Computed values

Within r2SCAN, an In atom (bonded to 6 O; 3.24 Å from the defect) at an O vacancy holding two H (charge 0; as two H on metals; the missing O was bonded to 1 In, 1 Ga and 1 Zn; nearest metals Zn at 1.5 Å, Ga at 2.0 Å, In at 2.2 Å, Ga at 2.8 Å and Zn at 3.7 Å) in amorphous InGaZnO_x (In/Ga/Zn molar ratio 2/1/1) (remark: such values missed their lab check, which had only other elements; a learned potential made the glass) is found to have a ¹¹⁵In NQCC (C_Q) of 193 MHz and a quadrupolar asymmetry of 0.37.